With HSE, we obtain for BaSrO2 (Pmma) (remark: doubtful: it includes the strain energy of another functional's geometry) a ΔH_mix relative to BaO (P63/mmc) and SrO (P63/mmc) of 38.84 meV per atom.

Calculations on ordered Ba0.875Sr0.125O (P-6m2) with LAK (remark: doubtful: it includes the strain energy of another functional's geometry) yield a ΔH_mix relative to BaO (P63/mmc) and SrO (P63/mmc) of 12.73 meV per atom.